Simulation summary

[r²SCAN] strontium dioxide [I41/acd]: E_form = -2.03 eV per atom [experimental value: SrO2 (I4/mmm): formation enthalpy = -633.4 kJ/mol, or -2.188 eV/atom (298 K)]
[r²SCAN] neodymium oxytelluride [I4/mmm]: E_form = -3.17 eV per atom
[r²SCAN] Ta2BN [Cmcm]: E_form = -1.02 eV per atom
[r²SCAN+rVV10] Mg2Mo3O8 [P63mc]: E_form = -2.47 eV per atom